{"compound": "SrGa", "space_group": "Cmcm, orthorhombic", "method": "r²SCAN", "real permittivity ε′ at 633 nm": -0.40, "ε_2 at 633 nm": 15}
{"compound": "Sr2ZnAs2", "space_group": "P-6m2, hexagonal", "method": "r2SCAN+rVV10", "real permittivity ε′ at 633 nm": 9.1, "ε_2 at 633 nm": 6.9}
{"compound": "Pd5PtIn2", "space_group": "Pbam", "method": "r²SCAN", "real permittivity ε′ at 633 nm": -12, "ε_2 at 633 nm": 31}
{"compound": "Mo2RhIr", "space_group": "Pmm2, orthorhombic", "method": "r²SCAN", "real permittivity ε′ at 633 nm": 13, "ε_2 at 633 nm": 30}